Simulation summary

Calculations on NbMo (Cmmm) with PBEsol yield a bulk modulus of 233 GPa. With PBEsol, we obtain for Sc₃Ir₃Rh₃AlGa₂ (Imm2) a bulk modulus of 198 GPa.